Simulation summary

When ZrCl4 (P2/c) is calculated with PBE+D3(BJ), the calculated E_gap is 3.58 eV. When MoSSeTe2W (P3m1, no. 156) (1/1 superlattice) is calculated with DFT-LDA, the atomic volume is 20.7 Å^3/atom. When BrNTh (P4/nmm, no. 129) is calculated with DFT (PBEsol) (remark: doubtful: it relaxed to a cell whose proportions differ from the given one's by over 8%), the electron effective mass m* is 0.64 m_e. We ran LAK on AuAgInSn (Pmm2) (1 + 1 superlattice) and found that its near-Fermi-level density of states (DOS, window half-width ≈ 0.4 eV) is 0.308 states/eV per atom. When LuO3Y (P-3m1, no. 164) (2/2 superlattice) is calculated with DFT (PBE), the harmonic mean of the directional hole effective masses is 0.899 m_e, the Voigt–Reuss–Hill shear modulus is 42.59 GPa, the modulus of elasticity (Hill average) is 116.5 GPa, the elastic stiffness coefficient c11 is 251.3 GPa, the elastic stiffness coefficient c12 is 144.0 GPa and the elastic stiffness coefficient c13 is 97.52 GPa. When a free-standing 2D crystal of S2Sn is calculated with PBEsol+D3, the valence band maximum below the vacuum level is 6.83 eV. When Ta2CN (Pmm2) is calculated with DFT (PBE), the atomic volume is 11.2 Å^3/atom. When Ge4HfTi2Zr (Pmm2, no. 25) (1/1 superlattice) is calculated with DFT (PBEsol), the atomic volume is 17.0 Å^3/atom.